solid Ag3(C10H10F7N2)3 (C10H10F7N2 has SMILES CC(C)(C)c1cc(C(F)(F)C(F)(F)C(F)(F)F)n[n-]1), molecular crystal, space group P21/c, 4 formula units per primitive cell, an ordered model of a disordered crystal by rev-vdW-DF2 -> average Ag–N bond length 2.079 Å, shortest N···H contact between neighbouring molecules 2.55 Å, shortest F···C contact between neighbouring molecules 2.98 Å, shortest intermolecular hydrogen–hydrogen contact distance 2.16 Å, shortest Ag···C contact between neighbouring molecules 3.38 Å